Computed values

According to hybrid DFT (HSE06), orthorhombic Sn3GeO8 (Immm) has a computed lowest direct band-gap energy E_dir of 2.825 eV. At the HLE17 level, Ag2CdSiS3Te (Cm) (+2.4% biaxial strain in the (001) plane, other dimensions held) shows a computed lowest direct band-gap energy E_dir of 1.445 eV.